Ca₂SbCl [P3m1, #156], (112̄0) surface plane, 6.9-Å-thick slab
functional: PBEsol
ionization energy: 3.9 eV

WSSe [P6̄m2, #187], As_Se center, 1 out of 8
functional: PBE
remark: doubtful: it includes the strain energy of another functional's geometry
substitution energy: 1.6 eV

Mg₃P₂ [P3̄m1, #164], (101̄1) surface plane, 12.5-Å-thick slab
functional: PBEsol
surface energy: 1.0 J/m²

Bi₂SSe₂ [R3̄m, #166], 2D slab, 3 layers thick
functional: HSE06
electron affinity: 5.0 eV